Calculations on t-HfO2 with HSE06 yield a calculated band gap of 6.30 eV. When HfO2 (phase not stated) is measured, the band gap is 5.8 eV (approximate value).
Calculations on TiMo7 [C2/m] (-1% uniaxial strain along [001]) with r2SCAN yield a calculated band gap of 0.00 eV.
Calculations on Mg4GeSiO8 [P3m1] with PBE yield a calculated band gap of 3.81 eV.
With WC, we obtain for ordered Hf0.4Zr0.6O2 [R-3m, rhombohedral] ((11-20) plane strained biaxially by +1.5%) a calculated band gap of 3.11 eV.